Calculations on LaCu8Al4 in #139 with r²SCAN yield an imaginary part of the interband dielectric function at 0.5 eV of 77, an imaginary part of the interband dielectric function at 0.75 eV of 63, an imaginary part of the interband dielectric function at 1 eV of 45, an imaginary part of the interband dielectric function at 1.25 eV of 35, an imaginary part of the interband dielectric function at 1.5 eV of 30 and an imaginary part of the interband dielectric function at 2 eV of 15.
With r²SCAN, we obtain for Y3Ni4Cu2 in #12 an enthalpy of formation of -0.32 eV atom⁻¹.
With HSE06, we obtain for CoHfF6 in #148 a highest Co on-site moment magnitude within atom-centered spheres of 2.67 μ_B.
Calculations on LiRhCd2 in #225 with r²SCAN yield a DOS(EF) of 0.33 per eV per atom.
Calculations on K3Bi2ScTe6 in C2/m with r²SCAN+rVV10 yield an enthalpy of formation of -0.98 eV atom⁻¹.
Calculations on C5H8BrCuF2NO2 in P21/m with HSE06 yield a calculated energy band gap of 4.00 eV.
With r²SCAN, we obtain for Zr2Rh in #139 a 450 nm reflectance of 56 %, a 550 nm reflectance of 59 %, a 633 nm reflectance of 60 % and a 650 nm reflectance of 59 %.
Calculations on Cs3TmBi2Se6 in #12 with r²SCAN+rVV10 yield a V/N of 32.7 Å^3/atom.
With HSE06, we obtain for Cu2MgSe2 in Pnnm a calculated Eg^dir of 1.12 eV and a calculated Eg (with SOC) of 1.08 eV.
Calculations on MgRhOsO6 in #102 with r²SCAN shifted to the HSE06 gap yield a static refractive index n(0) of 4.47, a high-frequency dielectric constant ε∞ of 20.0, a refractive index n (λ = 589 nm) of 2.50, a long-wavelength Δn of 0.252, a birefringence value (Δn) at λ = 589 nm of 0.033 and a direct absorption onset at α = 1 μm⁻¹ of 0.80 eV.
Calculations on MnScSe3 in C2/m with r²SCAN yield an occupation n_3d per Mn atom of 5.3, a centre of gravity of the occupied Mn 3d states with respect to the top of the valence band of -3.25 eV, an occupation n_3d per Sc atom of 1.7, an occupation n_4p per Se atom of 4.7 and a centre of gravity of the occupied Se 4p states with respect to the top of the valence band of -2.56 eV.
Calculations on ordered Sn0.5Ge0.5 in #186 with r²SCAN yield a principal component of the electric field gradient at the tin site of 1.03 ×10²¹ V/m², a ηQ(Sn) of 0.00, a principal component of the electric field gradient at the germanium site of 0.77 ×10²¹ V/m², a ηQ(Ge) of 0.00, an absolute value of the nuclear quadrupole coupling constant of germanium of 3.67 MHz and a highest nuclear quadrupole resonance frequency of germanium of 0.611 MHz.
With r²SCAN shifted to the HSE06 gap, we obtain for CsLaCuO3 in C2/m a real part of the refractive index for E ∥ c at 589 nm of 1.91, a refractive index at 589 nm normal to the bc plane of 2.06 and a RI at 589 nm (along b) of 2.77.
With r²SCAN+U, we obtain for CoTi2O5 in Cmcm a maximum local spin magnetic moment μ_spin within a sphere of 2.54 μ_B.
With r²SCAN, we obtain for Sc2NiCu in #225 a 450 nm reflectance of 35 %, a 550 nm reflectance of 38 %, a 633 nm reflectance of 38 % and a 650 nm reflectance of 40 %.
With r²SCAN, we obtain for Ta2S in #57 a DOS(EF) of 0.33 per eV per atom.
Calculations on W4Cr5 in #139 with r²SCAN yield a principal component of the electric field gradient at the tungsten site of -6.20 ×10²¹ V/m² and a ηQ(W) of 0.09.
With r²SCAN+rVV10, we obtain for TlLaSn2Cl8 in #2 an occupation n_6s per Tl atom of 2.0, a centre of gravity of the occupied Tl 6s states with respect to the top of the valence band of -3.12 eV, an occupation n_6p per Tl atom of 0.7, an occupation n_5d per La atom of 1.5, an occupation n_4f per La atom of 0.2 and a centre of gravity of the occupied La 4f states with respect to the top of the valence band of -1.81 eV.
Calculations on ordered Sn3AsTe0.5Se1.5 in #12 with r²SCAN+rVV10 yield an imaginary part of the interband dielectric function at 0.5 eV of 24, an imaginary part of the interband dielectric function at 0.75 eV of 4.6, an imaginary part of the interband dielectric function at 1 eV of 1.8, an imaginary part of the interband dielectric function at 1.25 eV of 7.6, an imaginary part of the interband dielectric function at 1.5 eV of 32 and an imaginary part of the interband dielectric function at 2 eV of 54.
With r²SCAN, we obtain for Rh5Zn4Sn in #123 a CIE L* of 78, a CIELAB a* (+ red, − green) of 0.00, a CIE b* of 3 and a CIE 1976 a,b chroma of 3.
With r²SCAN, we obtain for ScHfGaGe3 in #38 an average interband ε₂ between 800 and 2500 nm of 36.
With r²SCAN, we obtain for NiPdGe2 in #26 a Ni–Ge nearest-neighbor distance of 2.37 angstrom and a Pd–Ge nearest-neighbor distance of 2.46 angstrom.
With r²SCAN, we obtain for Sc6OsZn5 in #65 an average QTAIM charge of Sc of 1.48 e, an average QTAIM charge of Os of -2.55 e and an average QTAIM charge of Zn of -1.26 e.
Calculations on ScZrMnSi2 in #12 with r²SCAN yield a Sc 3d PDOS at EF (states/eV/Sc atom) of 0.42, a Zr 4d PDOS at EF (states/eV/Zr atom) of 0.65, a Mn 3d PDOS at EF (states/eV/Mn atom) of 0.48 and a Si 3p PDOS at EF (states/eV/Si atom) of 0.086.
Calculations on CeGdH2Br4 in P-6m2 with r²SCAN+rVV10 yield an average atomic basin volume of cerium from Bader analysis of 18.8 Å3, an average atomic basin volume of gadolinium from Bader analysis of 16.2 Å3, an average atomic basin volume of hydrogen from Bader analysis of 7.8 Å3 and an average atomic basin volume of bromine from Bader analysis of 34.4 Å3.
With r²SCAN+U+rVV10, we obtain for RbFeInCl6 in C2 an n-type DOS effective mass of 5.0 m0, an effective density of states in the conduction band at 300 K of 2.8e+20 cm^-3, an energy difference from the first conduction band to the next with the same spin of 0.24 eV, an energy separation to the opposite-spin conduction band minimum of 0.13 eV, an effective hole mass of 13 m0 and a m*_DOS,h of 10 m0.
With r²SCAN, we obtain for BaCeNi2As2 in #164 a calculated energy band gap of 0.00 eV.
With r²SCAN, we obtain for La7Ru4C9 in #12 a plasma energy of 1.31 eV, a root-mean-square Fermi velocity of 1.71 ×10⁵ m/s, an interconnect figure of merit ρλ of 53.0 ×10⁻¹⁶ Ω m², a smallest principal plasma frequency of 1.19 eV, a largest principal plasma frequency of 1.39 eV and a resistivity scaling figure of merit ρλ for the best axis of 47.8 ×10⁻¹⁶ Ω m².
Calculations on CaFeF5 in #14 with r²SCAN+U shifted to the HSE06 gap yield a direct absorption onset at α = 1 μm⁻¹ of 5.85 eV, a calculated absorption onset energy minus bandgap of 0.75 eV, a direct absorption onset at α = 10 μm⁻¹ of 6.03 eV, an optical absorption coefficient for vertical transitions at a wavelength of 589 nm of 0.00 per μm and an ideal solar cell efficiency for a 0.5 μm thick absorber with direct absorption only of 0.0 %.
Calculations on Ca2NiPd3Sb4 in #115 with r²SCAN yield a Ca 3d PDOS at EF (states/eV/Ca atom) of 0.29, a Ni 3d PDOS at EF (states/eV/Ni atom) of 0.89, a Pd 4d PDOS at EF (states/eV/Pd atom) of 0.24, a Sb 5s PDOS at EF (states/eV/Sb atom) of 0.056 and a Sb 5p PDOS at EF (states/eV/Sb atom) of 0.44.
Calculations on Rh2PdSb in P4/mmm with r²SCAN yield a 450 nm reflectance of 64 %, a 550 nm reflectance of 65 %, a 633 nm reflectance of 66 % and a 650 nm reflectance of 66 %.
Calculations on Li6WN4 in P42/nmc with r²SCAN yield an average QTAIM charge of Li of 0.86 e, an average QTAIM charge of W of 2.33 e and an average QTAIM charge of N of -1.88 e.